Simulation summary

SevenNet-0+D3(BJ) (machine-learned potential) run on Ga4Se3S in Imm2, neutral Ga vacancy (site 1 of 4), 32-atom cell, from the pure elements finished: formation energy = 2.00 eV